Relaxed structures from a DFT study of Co substituting for Si at the (131) twin boundary in C54 TiSi2

They can include metastable forms and reference structures, such as a clean host or a free molecule. Learned potentials proposed many of the starting structures, and made any amorphous part.

A slab (CoSi95Ti48, net moment 1.8 μB), relaxed in r2SCAN with the first 24 atoms held:
144
Lattice="6.2638 7.4844 0 -3.5063 7.4844 0 0 0 38.73" pbc="T T F"
Si 1.315 4.378 17.936
Si 2.694 11.862 17.936
Ti 0.093 6.913 18.009
Ti 4.978 6.913 18.009
Si -1.007 9.375 18.069
Si 3.877 9.375 18.069
Si -2.359 6.437 18.291
Si 2.526 6.437 18.291
Si 0.026 1.689 18.4
Si 1.405 9.173 18.4
Ti -1.11 4.064 18.481
Ti 0.269 11.548 18.481
Ti 1.395 2.971 20.236
Si 0.334 5.364 20.227
Ti 2.774 10.455 20.236
Si 1.713 12.848 20.227
Si -0.907 8.068 20.274
Si 3.978 8.069 20.274
Si 0.205 0.783 20.758
Ti -2.143 5.876 20.789
Ti 2.742 5.876 20.789
Si 1.584 8.267 20.758
Si -1.062 3.403 20.951
Si 0.317 10.887 20.951
Si 1.093 1.935 6.495
Ti -0.034 4.475 6.538
Si -1.267 6.989 6.533
Si 3.618 6.989 6.533
Si 2.472 9.419 6.495
Ti 1.345 11.96 6.538
Si 1.173 6.691 7.026
Si 2.552 14.175 7.026
Si 2.394 4.011 7.104
Ti 0.053 9.141 7.096
Ti 4.938 9.141 7.096
Si 3.773 11.495 7.104
Si -1.223 5.548 8.694
Si 3.662 5.548 8.694
Si -0.027 2.968 8.813
Ti -2.409 7.975 8.79
Ti 2.476 7.976 8.79
Si 1.352 10.452 8.813
Ti 1.216 5.13 9.306
Si -1.108 10.134 9.293
Si 3.777 10.134 9.293
Ti 2.594 12.614 9.306
Si 0.037 7.597 9.369
Si 4.922 7.597 9.369
Si -0.063 1.495 11.052
Ti -1.227 3.973 11.074
Si -2.404 6.454 11.095
Si 2.481 6.454 11.095
Si 1.316 8.979 11.052
Ti 0.152 11.457 11.073
Si 0.042 6.115 11.611
Si 4.927 6.115 11.611
Ti -1.122 8.591 11.649
Ti 3.763 8.591 11.649
Si 1.215 3.588 11.653
Si 2.594 11.073 11.653
Si 2.49 4.987 13.308
Si 3.868 12.472 13.308
Ti 1.314 7.462 13.361
Ti 6.199 7.462 13.361
Si 0.15 9.935 13.394
Si 5.035 9.935 13.394
Si 1.216 2.11 13.899
Ti 0.051 4.591 13.93
Si 2.595 9.594 13.899
Ti 1.429 12.075 13.931
Si -1.128 7.067 13.966
Si 3.758 7.067 13.966
Ti 2.49 3.461 15.626
Si 0.143 8.467 15.632
Si 5.028 8.467 15.631
Ti 3.869 10.945 15.626
Si 1.339 5.949 15.657
Si 2.718 13.433 15.657
Si 0.044 3.075 16.224
Si -1.095 5.59 16.16
Si 3.79 5.59 16.16
Si 1.423 10.56 16.224
Ti -2.293 8.087 16.255
Ti 2.592 8.087 16.256
Ti 0.246 6.983 22.457
Ti 5.131 6.982 22.452
Si -0.93 9.444 22.5
Si 3.954 9.442 22.497
Si 1.446 4.513 22.565
Si 2.824 11.995 22.563
Ti 0.141 2.384 23.062
Si -1.003 4.84 23.061
Si 3.882 4.841 23.063
Si -2.203 7.377 23.122
Si 2.684 7.375 23.126
Ti 1.521 9.867 23.064
Ti 2.593 3.523 24.82
Si 1.421 5.991 24.794
Si 0.263 8.532 24.845
Si 5.149 8.525 24.838
Ti 3.971 11.005 24.82
Si 2.798 13.477 24.793
Si -2.183 8.864 25.338
Si 2.705 8.86 25.343
Si 0.153 3.906 25.412
Ti -1.022 6.394 25.372
Ti 3.862 6.39 25.379
Si 1.531 11.391 25.411
Si -1.114 2.507 27.065
Si -2.294 5.047 27.114
Si 2.593 5.047 27.129
Ti -3.459 7.519 27.081
Ti 1.428 7.52 27.091
Si 0.257 9.999 27.072
Si 0.153 5.388 27.64
Si 1.521 12.872 27.644
Ti 1.325 2.911 27.675
Si -1.023 7.915 27.684
Si 3.869 7.906 27.696
Ti 2.71 10.389 27.658
Si 0.07 1.557 29.435
Ti -1.113 4.035 29.386
Si -2.305 6.514 29.375
Si 2.577 6.519 29.411
Si 1.445 9.065 29.435
Ti 0.247 11.531 29.43
Ti 0.116 6.922 29.939
Si -0.988 9.375 29.925
Si 3.918 9.385 29.913
Ti 5.019 6.898 29.966
Si 2.706 11.949 29.999
Si 1.316 4.504 30.115
Si -1.132 5.492 31.622
Ti 2.665 8.093 31.648
Si 1.45 10.422 31.604
Si 0.079 3.03 31.734
Si 3.638 5.607 31.719
Ti -2.237 8.041 31.675
Co 1.208 6.042 32.107
Si 2.647 13.387 32.144
Ti 2.553 3.332 32.185
Si 5.088 8.402 32.239
Ti 3.882 10.892 32.18
Si 0.214 8.351 32.29

A slab (CoSi95Ti48, net moment 1.6 μB), relaxed in r2SCAN with the first 24 atoms held:
144
Lattice="6.2638 7.4844 0 -3.5063 7.4844 0 0 0 38.73" pbc="T T F"
Si 1.315 4.378 17.936
Si 2.694 11.862 17.936
Ti 0.093 6.913 18.009
Ti 4.978 6.913 18.009
Si -1.007 9.375 18.069
Si 3.877 9.375 18.069
Si -2.359 6.437 18.291
Si 2.526 6.437 18.291
Si 0.026 1.689 18.4
Si 1.405 9.173 18.4
Ti -1.11 4.064 18.481
Ti 0.269 11.548 18.481
Ti 1.395 2.971 20.236
Si 0.334 5.364 20.227
Ti 2.774 10.455 20.236
Si 1.713 12.848 20.227
Si -0.907 8.068 20.274
Si 3.978 8.069 20.274
Si 0.205 0.783 20.758
Ti -2.143 5.876 20.789
Ti 2.742 5.876 20.789
Si 1.584 8.267 20.758
Si -1.062 3.403 20.951
Si 0.317 10.887 20.951
Si 1.093 1.935 6.495
Ti -0.034 4.475 6.538
Si -1.267 6.989 6.533
Si 3.617 6.989 6.534
Si 2.471 9.419 6.495
Ti 1.345 11.96 6.538
Si 1.173 6.691 7.026
Si 2.551 14.175 7.026
Si 2.394 4.011 7.105
Ti 0.053 9.141 7.096
Ti 4.938 9.141 7.096
Si 3.773 11.495 7.105
Si -1.223 5.548 8.695
Si 3.662 5.548 8.695
Si -0.027 2.968 8.813
Ti -2.409 7.975 8.791
Ti 2.476 7.976 8.791
Si 1.352 10.452 8.813
Ti 1.215 5.13 9.306
Si -1.108 10.134 9.293
Si 3.777 10.134 9.293
Ti 2.594 12.614 9.306
Si 0.037 7.597 9.369
Si 4.922 7.597 9.369
Si -0.063 1.495 11.052
Ti -1.227 3.973 11.074
Si -2.404 6.454 11.096
Si 2.481 6.454 11.096
Si 1.316 8.979 11.052
Ti 0.151 11.457 11.074
Si 0.042 6.115 11.611
Si 4.927 6.115 11.611
Ti -1.122 8.591 11.649
Ti 3.763 8.591 11.649
Si 1.215 3.588 11.653
Si 2.594 11.073 11.653
Si 2.49 4.987 13.308
Si 3.868 12.472 13.308
Ti 1.314 7.462 13.361
Ti 6.199 7.462 13.361
Si 0.149 9.935 13.394
Si 5.034 9.935 13.394
Si 1.216 2.11 13.899
Ti 0.05 4.591 13.931
Si 2.595 9.594 13.899
Ti 1.429 12.075 13.931
Si -1.128 7.067 13.966
Si 3.757 7.067 13.966
Ti 2.49 3.461 15.626
Si 0.143 8.467 15.631
Si 5.027 8.467 15.632
Ti 3.869 10.945 15.627
Si 1.339 5.949 15.657
Si 2.717 13.433 15.657
Si 0.044 3.075 16.224
Si -1.095 5.59 16.159
Si 3.79 5.59 16.16
Si 1.422 10.56 16.224
Ti -2.293 8.087 16.256
Ti 2.592 8.087 16.256
Ti 0.245 6.979 22.448
Ti 5.129 6.985 22.456
Si -0.931 9.441 22.493
Si 3.954 9.446 22.501
Si 1.444 4.506 22.555
Si 2.821 11.999 22.568
Ti 0.142 2.382 23.066
Si -1.003 4.839 23.06
Si 3.879 4.84 23.065
Si -2.202 7.378 23.133
Si 2.68 7.378 23.12
Ti 1.518 9.871 23.063
Ti 2.591 3.516 24.824
Si 1.417 5.981 24.769
Si 5.151 8.53 24.848
Ti 3.973 11.018 24.826
Si 2.797 13.476 24.795
Si 0.265 8.543 24.851
Si -2.183 8.858 25.341
Si 2.707 8.876 25.336
Si 0.155 3.904 25.41
Ti -1.018 6.394 25.377
Ti 3.855 6.391 25.374
Si 1.522 11.385 25.436
Ti 1.418 7.474 27.025
Si -1.115 2.521 27.08
Si 2.584 5.035 27.126
Si -2.292 5.069 27.125
Ti -3.462 7.531 27.094
Si 0.283 9.953 27.173
Si 1.519 12.876 27.623
Ti 1.327 2.89 27.668
Si 0.133 5.368 27.66
Si -0.999 7.909 27.737
Si 3.834 7.94 27.702
Ti 2.725 10.429 27.665
Co 1.423 8.888 29.225
Si 2.529 6.601 29.343
Ti -1.146 4.043 29.437
Si -2.33 6.53 29.377
Ti 0.214 11.564 29.385
Si 0.04 1.593 29.474
Ti 4.998 6.898 29.927
Si -0.937 9.33 29.935
Si 3.825 9.357 29.881
Si 1.304 4.467 30.041
Ti 0.081 6.85 30.031
Si 2.674 11.985 30.035
Si 1.393 10.216 31.21
Ti 2.551 8.004 31.624
Si 0.022 2.938 31.678
Si -1.225 5.549 31.746
Si 3.705 5.586 31.672
Ti -2.333 8.045 31.651
Ti 2.521 3.375 32.169
Si 1.261 5.821 32.217
Si 4.97 8.36 32.202
Ti 3.802 10.855 32.159
Si 2.604 13.36 32.205
Si 0.079 8.343 32.264

A slab (CoSi95Ti48, net moment 1.4 μB), relaxed in r2SCAN with the first 24 atoms held:
144
Lattice="6.2638 7.4844 0 -3.5063 7.4844 0 0 0 38.73" pbc="T T F"
Si 1.315 4.378 17.936
Si 2.694 11.862 17.936
Ti 0.093 6.913 18.009
Ti 4.978 6.913 18.009
Si -1.007 9.375 18.069
Si 3.877 9.375 18.069
Si -2.359 6.437 18.291
Si 2.526 6.437 18.291
Si 0.026 1.689 18.4
Si 1.405 9.173 18.4
Ti -1.11 4.064 18.481
Ti 0.269 11.548 18.481
Ti 1.395 2.971 20.236
Si 0.334 5.364 20.227
Ti 2.774 10.455 20.236
Si 1.713 12.848 20.227
Si -0.907 8.068 20.274
Si 3.978 8.069 20.274
Si 0.205 0.783 20.758
Ti -2.143 5.876 20.789
Ti 2.742 5.876 20.789
Si 1.584 8.267 20.758
Si -1.062 3.403 20.951
Si 0.317 10.887 20.951
Si 1.093 1.936 6.495
Ti -0.034 4.476 6.538
Si -1.267 6.989 6.533
Si 3.618 6.989 6.533
Si 2.471 9.42 6.495
Ti 1.345 11.96 6.538
Si 1.173 6.692 7.025
Si 2.552 14.176 7.025
Si 2.394 4.011 7.104
Ti 0.053 9.141 7.096
Ti 4.938 9.141 7.096
Si 3.773 11.496 7.104
Si -1.223 5.549 8.694
Si 3.662 5.549 8.694
Si -0.027 2.968 8.813
Ti -2.409 7.976 8.79
Ti 2.476 7.976 8.79
Si 1.352 10.452 8.813
Ti 1.215 5.13 9.306
Si -1.108 10.135 9.293
Si 3.777 10.135 9.293
Ti 2.594 12.615 9.306
Si 0.037 7.598 9.369
Si 4.922 7.598 9.369
Si -0.063 1.495 11.052
Ti -1.227 3.973 11.073
Si -2.404 6.454 11.095
Si 2.481 6.454 11.095
Si 1.316 8.979 11.051
Ti 0.151 11.458 11.074
Si 0.042 6.115 11.611
Si 4.927 6.115 11.611
Ti -1.122 8.591 11.649
Ti 3.763 8.591 11.649
Si 1.215 3.589 11.653
Si 2.594 11.073 11.653
Si 2.49 4.988 13.308
Si 3.868 12.472 13.308
Ti 1.314 7.462 13.361
Ti 6.199 7.462 13.361
Si 0.149 9.936 13.394
Si 5.035 9.936 13.394
Si 1.216 2.11 13.899
Ti 0.05 4.592 13.93
Si 2.595 9.594 13.899
Ti 1.429 12.076 13.93
Si -1.128 7.067 13.966
Si 3.757 7.067 13.966
Ti 2.49 3.461 15.626
Si 0.143 8.467 15.632
Si 5.027 8.467 15.632
Ti 3.869 10.946 15.626
Si 1.339 5.949 15.657
Si 2.717 13.433 15.657
Si 0.044 3.075 16.224
Si -1.095 5.591 16.159
Si 3.79 5.59 16.16
Si 1.422 10.56 16.224
Ti -2.293 8.087 16.255
Ti 2.592 8.087 16.256
Ti 0.245 6.983 22.457
Ti 5.127 6.982 22.453
Si -0.932 9.442 22.497
Si 3.952 9.439 22.498
Si 1.446 4.512 22.568
Si 2.822 11.996 22.562
Ti 0.139 2.383 23.062
Si -1.003 4.84 23.063
Si 3.881 4.841 23.063
Si -2.204 7.375 23.12
Si 2.68 7.372 23.129
Ti 1.519 9.868 23.064
Ti 2.594 3.528 24.824
Si 1.424 5.987 24.815
Si 0.262 8.533 24.837
Si 5.145 8.521 24.842
Ti 3.969 11.003 24.819
Si 2.795 13.476 24.789
Si -2.182 8.868 25.328
Si 0.148 3.901 25.414
Ti -1.023 6.394 25.364
Ti 3.858 6.385 25.384
Si 2.702 8.86 25.352
Si 1.527 11.397 25.409
Si -1.124 2.48 27.066
Si -2.293 5.035 27.098
Ti -3.454 7.521 27.069
Ti 1.42 7.527 27.094
Si 0.264 10.015 27.076
Si 2.595 5.17 27.312
Ti 1.335 2.921 27.641
Si 0.141 5.389 27.63
Si 1.529 12.876 27.639
Si -1.023 7.921 27.671
Ti 2.71 10.387 27.664
Si 3.847 7.834 27.762
Si -2.296 6.512 29.326
Si 0.087 1.584 29.407
Ti -1.121 4.042 29.401
Si 1.51 8.958 29.412
Ti 0.286 11.514 29.409
Co 2.575 6.627 29.61
Si 1.344 4.513 29.906
Ti 0.082 6.895 29.927
Ti 5.091 6.913 29.936
Si 3.923 9.339 29.915
Si -0.959 9.371 29.906
Si 2.72 11.967 30.01
Si 0.082 2.975 31.601
Si 3.718 5.612 31.587
Ti -2.271 8.046 31.621
Si 1.451 10.416 31.57
Si -1.163 5.585 31.667
Ti 2.628 8.095 31.709
Si 1.318 5.891 32.004
Ti 2.525 3.407 32.149
Si 0.132 8.392 32.231
Si 5.061 8.394 32.226
Ti 3.898 10.892 32.173
Si 2.655 13.366 32.181

A slab (CoSi95Ti48, net moment 1.9 μB), relaxed in r2SCAN with the first 24 atoms held:
144
Lattice="6.2638 7.4844 0 -3.5063 7.4844 0 0 0 38.73" pbc="T T F"
Si 1.315 4.378 17.936
Si 2.694 11.862 17.936
Ti 0.093 6.913 18.009
Ti 4.978 6.913 18.009
Si -1.007 9.375 18.069
Si 3.877 9.375 18.069
Si -2.359 6.437 18.291
Si 2.526 6.437 18.291
Si 0.026 1.689 18.4
Si 1.405 9.173 18.4
Ti -1.11 4.064 18.481
Ti 0.269 11.548 18.481
Ti 1.395 2.971 20.236
Si 0.334 5.364 20.227
Ti 2.774 10.455 20.236
Si 1.713 12.848 20.227
Si -0.907 8.068 20.274
Si 3.978 8.069 20.274
Si 0.205 0.783 20.758
Ti -2.143 5.876 20.789
Ti 2.742 5.876 20.789
Si 1.584 8.267 20.758
Si -1.062 3.403 20.951
Si 0.317 10.887 20.951
Si 1.116 1.789 6.438
Ti -0.03 4.466 6.544
Si 2.519 9.516 6.498
Si -1.214 7.071 6.553
Ti 1.282 11.917 6.556
Si 3.769 6.888 6.688
Si 1.231 6.658 6.996
Si 3.747 11.631 7.048
Co 2.779 14.033 6.969
Si 2.358 3.975 7.146
Ti 4.968 9.125 7.08
Ti 0.106 9.168 7.098
Si 3.641 5.484 8.743
Si -1.267 5.583 8.677
Si -0.029 2.954 8.81
Ti -2.393 8.011 8.811
Ti 2.485 7.976 8.752
Si 1.36 10.46 8.828
Ti 1.18 5.127 9.304
Si 4.937 7.544 9.278
Si -1.101 10.142 9.322
Si 3.779 10.141 9.276
Ti 2.585 12.598 9.346
Si 0.05 7.611 9.363
Si -0.067 1.497 11.036
Ti -1.231 3.982 11.061
Si -2.402 6.46 11.1
Si 2.478 6.45 11.093
Si 1.323 8.972 11.065
Ti 0.158 11.461 11.09
Si 0.04 6.119 11.609
Si 4.926 6.125 11.608
Ti -1.119 8.596 11.646
Ti 3.765 8.586 11.636
Si 1.21 3.587 11.657
Si 2.599 11.063 11.658
Si 2.49 4.991 13.309
Si 3.867 12.475 13.307
Ti 1.315 7.46 13.364
Ti 6.199 7.465 13.36
Si 0.15 9.932 13.4
Si 5.033 9.938 13.385
Si 1.215 2.113 13.898
Ti 0.049 4.593 13.931
Si 2.596 9.592 13.9
Ti 1.43 12.072 13.932
Si -1.129 7.069 13.964
Si 3.759 7.069 13.963
Ti 2.49 3.462 15.626
Si 0.143 8.467 15.632
Si 5.028 8.468 15.63
Ti 3.868 10.946 15.624
Si 1.338 5.949 15.658
Si 2.717 13.433 15.657
Si 0.043 3.076 16.223
Si -1.096 5.59 16.16
Si 3.789 5.591 16.159
Si 1.423 10.56 16.225
Ti -2.294 8.087 16.255
Ti 2.592 8.086 16.255
Ti 0.246 6.984 22.455
Ti 5.131 6.984 22.455
Si -0.931 9.443 22.499
Si 3.954 9.443 22.5
Si 1.446 4.513 22.565
Si 2.824 11.997 22.565
Ti 0.141 2.384 23.061
Si -1.003 4.841 23.062
Si 3.882 4.841 23.062
Si -2.202 7.376 23.123
Si 2.683 7.376 23.123
Ti 1.52 9.868 23.061
Ti 2.593 3.526 24.824
Si 1.421 5.994 24.792
Si 0.265 8.531 24.842
Si 5.15 8.531 24.842
Ti 3.972 11.01 24.824
Si 2.799 13.479 24.792
Si -2.181 8.864 25.34
Si 2.704 8.864 25.34
Si 0.152 3.91 25.412
Ti -1.022 6.394 25.377
Ti 3.863 6.394 25.377
Si 1.531 11.395 25.412
Si -1.117 2.518 27.073
Si -2.293 5.048 27.125
Si 2.592 5.048 27.125
Ti -3.457 7.523 27.082
Ti 1.428 7.523 27.082
Si 0.262 10.002 27.073
Si 0.148 5.389 27.643
Si 1.526 12.873 27.643
Ti 1.328 2.906 27.66
Si -1.018 7.915 27.689
Si 3.867 7.915 27.689
Ti 2.706 10.39 27.66
Si 0.064 1.584 29.442
Ti -1.117 4.066 29.436
Si -2.296 6.534 29.371
Si 2.589 6.534 29.371
Si 1.443 9.068 29.442
Ti 0.262 11.55 29.436
Ti 0.143 6.908 29.941
Ti 5.028 6.908 29.941
Si -0.98 9.385 29.921
Si 3.905 9.385 29.921
Si 1.33 4.484 30.04
Si 2.709 11.968 30.04
Si 0.064 2.947 31.633
Ti -2.281 8.081 31.645
Ti 2.604 8.081 31.645
Si 1.443 10.431 31.633
Si -1.16 5.635 31.718
Si 3.725 5.635 31.718
Ti 2.521 3.412 32.198
Si 1.283 5.927 32.206
Si 0.139 8.35 32.239
Si 5.024 8.35 32.239
Ti 3.899 10.896 32.199
Si 2.662 13.412 32.206

A slab (CoSi95Ti48), relaxed in r2SCAN with the first 24 atoms held:
144
Lattice="6.2638 7.4844 0 -3.5063 7.4844 0 0 0 38.73" pbc="T T F"
Si 1.315 4.378 17.936
Si 2.694 11.862 17.936
Ti 0.093 6.913 18.009
Ti 4.978 6.913 18.009
Si -1.007 9.375 18.069
Si 3.877 9.375 18.069
Si -2.359 6.437 18.291
Si 2.526 6.437 18.291
Si 0.026 1.689 18.4
Si 1.405 9.173 18.4
Ti -1.11 4.064 18.481
Ti 0.269 11.548 18.481
Ti 1.395 2.971 20.236
Si 0.334 5.364 20.227
Ti 2.774 10.455 20.236
Si 1.713 12.848 20.227
Si -0.907 8.068 20.274
Si 3.978 8.069 20.274
Si 0.205 0.783 20.758
Ti -2.143 5.876 20.789
Ti 2.742 5.876 20.789
Si 1.584 8.267 20.758
Si -1.062 3.403 20.951
Si 0.317 10.887 20.951
Si 1.093 1.936 6.495
Ti -0.034 4.476 6.539
Si -1.267 6.989 6.534
Si 3.618 6.989 6.534
Si 2.472 9.42 6.495
Ti 1.345 11.96 6.539
Si 1.173 6.691 7.026
Si 2.551 14.176 7.026
Si 2.394 4.011 7.105
Ti 0.053 9.141 7.096
Ti 4.938 9.141 7.096
Si 3.773 11.496 7.105
Si -1.223 5.549 8.695
Si 3.662 5.549 8.695
Si -0.027 2.968 8.813
Ti -2.409 7.976 8.791
Ti 2.476 7.976 8.791
Si 1.352 10.452 8.813
Ti 1.215 5.13 9.306
Si -1.108 10.135 9.293
Si 3.777 10.135 9.293
Ti 2.594 12.615 9.306
Si 0.037 7.598 9.37
Si 4.922 7.598 9.37
Si -0.063 1.495 11.052
Ti -1.227 3.973 11.074
Si -2.404 6.454 11.096
Si 2.481 6.454 11.096
Si 1.316 8.979 11.052
Ti 0.151 11.458 11.074
Si 0.042 6.115 11.611
Si 4.927 6.115 11.611
Ti -1.122 8.591 11.649
Ti 3.763 8.591 11.649
Si 1.215 3.588 11.653
Si 2.594 11.073 11.653
Si 2.49 4.988 13.308
Si 3.868 12.472 13.308
Ti 1.314 7.462 13.361
Ti 6.199 7.462 13.361
Si 0.149 9.936 13.394
Si 5.034 9.936 13.394
Si 1.216 2.11 13.899
Ti 0.05 4.591 13.931
Si 2.595 9.594 13.899
Ti 1.429 12.076 13.931
Si -1.128 7.067 13.967
Si 3.757 7.067 13.967
Ti 2.49 3.461 15.626
Si 0.143 8.468 15.631
Si 5.027 8.467 15.632
Ti 3.869 10.945 15.626
Si 1.339 5.949 15.657
Si 2.717 13.433 15.658
Si 0.044 3.076 16.224
Si -1.095 5.59 16.16
Si 3.79 5.59 16.16
Si 1.422 10.56 16.224
Ti -2.293 8.087 16.256
Ti 2.591 8.087 16.256
Ti 0.245 6.982 22.454
Ti 5.132 6.981 22.456
Si -0.93 9.442 22.497
Si 3.956 9.441 22.496
Si 1.446 4.51 22.562
Si 2.825 11.994 22.564
Ti 0.141 2.383 23.066
Si -1.002 4.84 23.061
Si 3.883 4.839 23.059
Si -2.202 7.376 23.123
Si 2.684 7.372 23.117
Ti 1.521 9.866 23.058
Ti 2.594 3.527 24.823
Si 1.418 5.999 24.794
Si 0.263 8.531 24.838
Si 5.152 8.521 24.839
Ti 3.976 11.007 24.82
Si 2.8 13.48 24.791
Si -2.184 8.863 25.343
Si 2.705 8.857 25.329
Si 0.153 3.914 25.415
Ti -1.022 6.394 25.377
Ti 3.86 6.386 25.373
Si 1.533 11.4 25.403
Si 0.252 9.994 27.037
Si -1.117 2.5 27.052
Si -2.286 5.048 27.127
Si 2.591 5.042 27.135
Ti -3.449 7.512 27.098
Ti 1.43 7.525 27.089
Ti 2.701 10.384 27.637
Si 1.53 12.854 27.647
Ti 1.317 2.901 27.674
Si 0.152 5.4 27.656
Si -1.008 7.922 27.708
Si 3.871 7.895 27.689
Si 0.018 1.553 29.441
Ti -1.107 4.013 29.383
Si -2.279 6.48 29.384
Si 2.576 6.516 29.364
Si 1.49 9.057 29.375
Ti 0.231 11.539 29.437
Si -1.101 9.412 29.865
Si 3.886 9.358 29.888
Si 2.739 11.884 29.89
Ti 5.033 6.851 29.967
Si 1.28 4.535 30.115
Ti 0.144 6.992 30.074
Si -0.011 2.909 31.641
Si -1.201 5.506 31.626
Ti 2.646 8.073 31.612
Ti -2.27 8.033 31.665
Si 0.539 9.477 31.713
Co 1.509 11.656 31.754
Si 3.595 5.808 31.907
Ti 3.756 10.814 32.109
Ti 2.324 3.631 32.283
Si 1.218 5.948 32.254
Si 5.034 8.248 32.28
Si 2.749 13.419 32.359
